Within DFT (r2SCAN), CrFe11Si4 (space group R-3m, #166) is found to have a states at the Fermi level per eV per atom of its element (Cr 3d) of 0.69, a states at the Fermi level per eV per atom of its element (Fe 3d) of 0.68 and a states at the Fermi level per eV per atom of its element (Si 3p) of 0.19.